Simulation summary

HSE06 predicts that cubic MgPtCuSn (No. 216) has a calculated band gap of 0.00 eV.
r2SCAN gives orthorhombic Sc3Pt2Al (No. 71) (ε_biax = -3% in the (001) plane) a lowest q = 0 optical phonon frequency ν_opt (minus sign if imaginary) of 64.26 cm⁻¹.